{"formula": "4H-SiC", "case": "Cl substituting for C adjacent to B substituting for Si, 4H polytype, charge -1, spin 1/2, on the hexagonal site of C and the quasi-cubic site of Si, about C1 symmetry, nucleus: C with 4 Si at 1.83 to 1.90 Å, 1.83 Å from the atom with the most spin", "xc": "HSE06", "isotropic ¹³C hyperfine coupling a [MHz]": 22.4, "axial ¹³C hyperfine coupling b (A∥ = a + 2b) [MHz]": 2.25, "net spin on the atom (in its Voronoi cell) [electrons]": 0.033, "net s spin on the atom (in its PAW sphere) [electrons]": 0.003, "net p spin on the atom (in its PAW sphere) [electrons]": 0.005}
{"formula": "Ta", "sg": "Im-3m", "case": "N migration by the interstitial mechanism, at the highest saddle for diffusion in three dimensions, N next to 4 Ta", "xc": "r²SCAN", "remark": "rough, from a coarse k-mesh", "relaxation volume [Å³]": 9.3}
{"formula": "isolated Al₂O₃(010) slab of 12 cation layers built from the θ phase (C2/m)", "case": "indexed with a = 11.8 Å, b = 2.9 Å, c = 5.6 Å, no adsorbates", "xc": "LDA on r2SCAN+rVV10 geometries", "remark": "not checked against measurements", "surface energy (mean of both faces) [J/m²]": 2.01, "energy relative to the bulk α (corundum, R-3c) phase [meV per cation]": 462.7, "magnitude of the difference between its faces' vacuum levels [eV]": 0.00}
{"formula": "cubic BAs", "case": "Bi substituting for B", "xc": "r2SCAN with HSE06 band edges", "remark": "unreliable, as a larger cell changes the relaxation energy greatly", "relaxation energy (hole capture at charge 0) [eV]": 0.26, "mean phonon energy (hole capture at charge 0) [meV]": 30}